DFT results

Compound & Space group & Case & Theory & Remark & Result \\
\hline
In3Ga2Sn2 & C2/m & (110) face, t_film = 9.1 Å & vdW-DF-C09 & - & DOS near E_F (about ±0.2 eV) 0.403 states/eV per atom \\
CoGe2 & - & (100) surface slab, ~7 Å thick, outermost Co replaced by Ir & DFT-PBEsol & - & DOS near E_F (about ±0.2 eV) 0.500 states/eV per atom \\
Zr2B & R3m & - & DFT-HSE06 & - & DOS near E_F (about ±0.2 eV) 0.446 states/eV per atom \\
Co3GaAl2 & P4/mmm & (110) face, t_film = 4.0 Å & DFT-PBEsol & - & DOS near E_F (about ±0.2 eV) 1.498 states/eV per atom; spin polarization P close to the Fermi level -60.80 %; maximum local spin moment 0.741 μB \\
LaPtAuSi2 & - & (100) surface slab, slab thickness of about 11 Å, indexed in the ordered cell, Au atoms nearest the surface replaced with Zn & DFT-HSE06 & - & DOS near E_F (about ±0.2 eV) 0.332 states/eV per atom \\
Rh2InSn & - & (100) film, about 9 Å thick ({110} on the underlying cubic axes), with Mg for the outermost In & DFT-r2SCAN & - & DOS near E_F (about ±0.2 eV) 0.625 states/eV per atom \\
Au4GaSnSb2 & I4/mmm & (100) face, t_film = 5.6 Å & DFT (LDA) & doubtful & DOS near E_F (about ±0.2 eV) 0.542 states/eV per atom \\
HfTi4C5 & I4/mmm & (110) face, t_film = 4.4 Å & optB88-vdW & doubtful & DOS near E_F (about ±0.2 eV) 0.161 states/eV per atom \\
SrCu3 & R-3m & (11-20) face, t_film = 8.3 Å & DFT-HSE06 & - & DOS near E_F (about ±0.2 eV) 0.343 states/eV per atom \\
CrIr2Zn & P4/mmm & (110) surface, 7.7 Å film & DFT-r2SCAN & - & DOS near E_F (about ±0.2 eV) 0.708 states/eV per atom \\
Sc2TeSe & P-6m2 & (11-20) surface, 3.9 Å film & DFT-PBEsol & - & DOS near E_F (about ±0.2 eV) 0.850 states/eV per atom \\
TiPd & - & (010) film, about 11 Å thick (on the ordered crystal's own axes), with Pt for the outermost Pd & DFT-HSE06 & - & DOS near E_F (about ±0.2 eV) 0.756 states/eV per atom \\